Computed values

Within HSE06 on r2SCAN geometries, a Ga atom (bonded to 5 O at 1.88 to 2.00 Å) in amorphous InGaZnO4 (defect-free, quenched sample 6) (remark: such values missed their lab check; a learned potential made the glass) is found to have a quadrupole coupling C_Q of ⁷¹Ga of 17.3 MHz.